Simulation summary

ordered ZrTe₀.₅Se₀.₅ (Pmc2₁, No. 26) | PBEsol (remark: doubtful: the cell and its end members may not have kept one structure) | energy of mixing from ZrTe and ZrSe in the Pnma structure: 71.12 meV/atom